* KNaTlSb (space group F-43m): r2SCAN+rVV10 average electron effective mass 0.38 m_e
* rhombohedral Sr₂Ca(AsO₄)₂ (space group R3̄m): r²SCAN average electron effective mass 0.44 m_e
* monoclinic C₄H₁₀Cl₄HfSe₂ (space group P2₁): r2SCAN+rVV10 average electron effective mass 34.00 m_e
* monoclinic AgTeF₅ (space group C2/c): r²SCAN average electron effective mass 0.51 m_e
* orthorhombic RbBeScS₃ (space group Cmcm): r²SCAN average electron effective mass 0.92 m_e
* ZnSeO4·H2O (space group C2/c): r²SCAN average electron effective mass 0.48 m_e
* trigonal FrLu₃F₁₀ (space group P3m1): r²SCAN average electron effective mass 0.51 m_e
* tetragonal SrAgPoF (space group P4/nmm): r²SCAN average electron effective mass 0.18 m_e
* monoclinic C₄H₈Cd₃N₆O₁₀S₂ (space group P2₁/c): r2SCAN+rVV10 average electron effective mass 0.63 m_e
* tetragonal CsNdTa₂O₇ (space group P4/mmm): r²SCAN average electron effective mass 0.52 m_e
* triclinic Mg₂InMoO₆ (space group P1): r2SCAN+U average electron effective mass 1.60 m_e
* orthorhombic Ba₂CeMnS₅ (space group Cmc2₁): r2SCAN+rVV10 average electron effective mass 28.00 m_e
* Ca5Si2O8(SO4) (space group Pnma): r²SCAN average electron effective mass 0.58 m_e
* C6H16CdN2O11 (space group C2/c): r2SCAN+rVV10 average electron effective mass 8.50 m_e
* Sm3DyO6 (space group R-3): r²SCAN average electron effective mass 0.47 m_e
* triclinic La₅MnOs₃O₁₆ (space group P1̄): r2SCAN+U average electron effective mass 2.40 m_e
* hexagonal LiY₃GeS₇ (space group P6₃): r²SCAN average electron effective mass 0.79 m_e
* trigonal RbScSnBr₆ (space group P312): r2SCAN+rVV10 average electron effective mass 34.00 m_e
* orthorhombic Tl₅Nb₂S₄Br₉ (space group Immm): r2SCAN+rVV10 average electron effective mass 2.90 m_e
* K2CuH2F8 (space group P21/c): r²SCAN average electron effective mass 48.00 m_e
* Rb2SrYbAs2 (space group P-4m2): r2SCAN+rVV10 average electron effective mass 0.59 m_e
* orthorhombic Sr₂GdO₄ (space group Pbam): HSE average electron effective mass 2.30 m_e
* orthorhombic AgTaO₃ (space group Cmcm): r²SCAN average electron effective mass 0.47 m_e
* triclinic C₂₀H₁₅FN₂O₂ (space group P1̄): r2SCAN+rVV10 average electron effective mass 17.00 m_e